Computed values

We ran r²SCAN on an O atom (neighbours Ga at 1.88 Å (which has 4 O), Ga at 1.92 Å (4 O), In at 2.21 Å (5 O), In at 2.38 Å (5 O); 2.46 Å from the defect) at an O vacancy holding one H (charge +1; as H on metal; the missing O was bonded to 1 In, 2 Ga and 1 Zn; nearest metals Ga at 1.9 Å, In at 2.4 Å, Zn at 2.5 Å, Ga at 2.6 Å and Ga at 3.5 Å) in amorphous oxide with a metal composition of In:Ga:Zn = 3:2:1 (remark: not checked against measurements; a learned potential made the glass; without the cell's charged background, about 0.2 eV higher per unit of positive charge; with the core hole its sign may differ) and found that its initial-state chemical shift of the O 1s binding energy from its mean in the defect-free film is 1.28 eV and its change in the atom's initial-state O 1s binding energy on introducing the defect is 0.67 eV.
We ran r²SCAN on an O atom (bonded to 1 In and 2 Ga; 2.84 Å from the defect) at an O vacancy holding one H (charge -1; as H on metal; the missing O was bonded to 1 In and 2 Ga; nearest metals Ga at 2.0 Å, Ga at 2.2 Å, In at 2.3 Å, In at 2.8 Å and In at 3.5 Å) in amorphous In-Ga oxide (In:Ga = 1:1) (remark: not checked against measurements; a learned potential made the glass; metals trap two of the electrons, and in HSE06 such forms are almost never as stable as charge +1; includes a lasting rearrangement of the glass; without the cell's charged background, about 0.2 eV higher per unit of positive charge; with the core hole its sign may differ) and found that its initial-state chemical shift of the O 1s binding energy from its mean in the defect-free film is 0.26 eV and its change in the atom's initial-state O 1s binding energy on introducing the defect is -0.03 eV.
We ran r²SCAN on an O atom (bonded to 1 In and 2 Ga; 3.32 Å from the defect) at an O vacancy (charge +2; the missing O was bonded to 3 Ga; nearest metals Ga at 2.2 Å, Ga at 2.6 Å, Ga at 2.6 Å, Ga at 3.1 Å and Ga at 3.2 Å) in a-InGaO (In:Ga = 1:2) (remark: not checked against measurements; a learned potential made the glass; includes a lasting rearrangement of the glass; without the cell's charged background, about 0.2 eV higher per unit of positive charge; with the core hole its sign may differ) and found that its initial-state chemical shift of the O 1s binding energy from its mean in the defect-free film is -0.02 eV and its change in the atom's initial-state O 1s binding energy on introducing the defect is -0.17 eV.
We ran r²SCAN on an O atom (bonded to 1 In and 2 Ga; 2.87 Å from the defect) at an O vacancy holding one H (charge -1; as H on metal; the missing O was bonded to 1 Ga and 3 Zn; nearest metals Ga at 1.8 Å, Zn at 1.9 Å, Zn at 2.5 Å, Zn at 2.9 Å and Zn at 3.3 Å) in amorphous oxide with a metal composition of In:Ga:Zn = 2:1:3 (remark: not checked against measurements; a learned potential made the glass; it may ionize in a larger cell; metals trap two of the electrons, and in HSE06 such forms are almost never as stable as charge +1; without the cell's charged background, about 0.2 eV higher per unit of positive charge; with the core hole its sign may differ) and found that its initial-state chemical shift of the O 1s binding energy from its mean in the defect-free film is 0.19 eV and its change in the atom's initial-state O 1s binding energy on introducing the defect is 0.09 eV.
When an O atom (bonded to 3 Ga; 3.05 Å from the defect) at an O vacancy holding one H (charge -1; as H on metal; the missing O was bonded to 3 Ga; nearest metals Ga at 1.7 Å, Ga at 1.7 Å, Ga at 2.0 Å, Ga at 3.3 Å and Ga at 3.3 Å) in amorphous Ga2O3 is calculated with r²SCAN (remark: not checked against measurements; a learned potential made the glass; metals trap two of the electrons; without the cell's charged background, about 0.2 eV higher per unit of positive charge; with the core hole its sign may differ), the initial-state chemical shift of the O 1s binding energy from its mean in the defect-free film is -0.65 eV and the change in the atom's initial-state O 1s binding energy on introducing the defect is -0.44 eV.
We ran r²SCAN on an O atom (bonded to 1 In and 2 Ga; 3.15 Å from the defect) at an O vacancy holding one H (charge +1; as H on metal; the missing O was bonded to 1 In, 1 Ga and 1 Zn; nearest metals Zn at 2.0 Å, Ga at 2.0 Å, In at 2.9 Å, Ga at 3.1 Å and Ga at 3.2 Å) in amorphous oxide with a metal composition of In:Ga:Zn = 1:2:1 (remark: not checked against measurements; a learned potential made the glass; without the cell's charged background, about 0.2 eV higher per unit of positive charge; with the core hole its sign may differ) and found that its initial-state chemical shift of the O 1s binding energy from its mean in the defect-free film is 0.78 eV and its change in the atom's initial-state O 1s binding energy on introducing the defect is 0.17 eV.
When an O atom (bonded to 2 In and 1 Ga; 2.45 Å from the defect) at interstitial H (charge -1; as H on metal; nearest metals Ga at 1.6 Å, Zn at 1.8 Å, In at 2.5 Å, Zn at 2.7 Å and Ga at 3.1 Å) in amorphous oxide with a metal composition of In:Ga:Zn = 4:1:1 is calculated with r²SCAN (remark: not checked against measurements; a learned potential made the glass; usually not the lowest form at this charge; includes a lasting rearrangement of the glass; without the cell's charged background, about 0.2 eV higher per unit of positive charge; with the core hole its sign may differ), the initial-state chemical shift of the O 1s binding energy from its mean in the defect-free film is -0.12 eV and the change in the atom's initial-state O 1s binding energy on introducing the defect is 0.04 eV.
When an O atom (neighbours Zn at 1.88 Å (which has 4 O), Zn at 1.92 Å (4 O), In at 2.27 Å (6 O), Zn at 2.47 Å (4 O); 2.57 Å from the defect) at an O vacancy with one H 2.9 Å away (charge -1; as H on metal; the missing O was bonded to 4 Zn; the metals nearest to the vacant site are Zn at 1.1 Å, Zn at 1.6 Å, Zn at 2.2 Å, Zn at 3.2 Å and Zn at 3.3 Å) in amorphous oxide with a metal composition of In:Ga:Zn = 1:1:4 is calculated with r²SCAN (remark: not checked against measurements; a learned potential made the glass; metals trap two of the electrons, and in HSE06 such forms are almost never as stable as charge +1; includes a lasting rearrangement of the glass; without the cell's charged background, about 0.2 eV higher per unit of positive charge; with the core hole its sign may differ), the initial-state chemical shift of the O 1s binding energy from its mean in the defect-free film is -0.63 eV and the change in the atom's initial-state O 1s binding energy on introducing the defect is -0.89 eV.